Computed values

Formula, Space group, System, Functional, Result
fcc Ag, -, "Cd(Ag), 1-in-27 replacement", PBE, lattice constant a 4.157 Å; mean distance from the doped site to its 12 nearest neighbours 2.950 Å; change in volume per atom 0.497 %
Ti3Se4, P63/m, -, PBE, lattice constant a 9.921 Å; lattice constant c 3.567 Å; density 5.018 g/cm³; mean distance to the nearest neighbour 2.564 Å; shortest distance between two atoms 2.556 Å
YSc2In2N5, I4mm, -, PBE, lattice constant a 3.310 Å; lattice constant c 23.42 Å; density 6.195 g/cm³; mean distance to the nearest neighbour 2.275 Å; shortest distance between two atoms 2.239 Å
double perovskite Ba2MgWO6, Fm-3m, "Sb(Mg), 1-in-4 replacement", r²SCAN, lattice constant a 8.218 Å; mean distance from the doped site to its 6 nearest neighbours 2.188 Å; change in volume per atom 3.896 %